alpha-GeTe (R3m, #160), temperature: 300, bands: hse06, carriers: electrons, doping: 19; phonons at Γ and the response to a field (r2SCAN+rVV10); low-frequency dielectric constant used as input to AMSET: 81.5; effective PO phonon energy ħω_PO: 20 meV
potassium copper selenide (KCu$_{4}$Se$_{3}$) (P4/mmm, #123), (0 0 1) surface plane; DFT (r2SCAN); work function: 1.90 eV
magnesium zinc phosphide (Mg$_{2}$ZnP$_{2}$) (P3m1, #156); DFT (r2SCAN); E$_{f}$: -0.64 eV/atom
AgAsSe (Pnma); DFT (r2SCAN); ρ: 5.66 g/cm3; energy above the convex hull of competing phases: 31 meV/atom; cohesive energy per atom: 2.84 eV/atom; DOS at E$_{F}$: 0.07 per eV per atom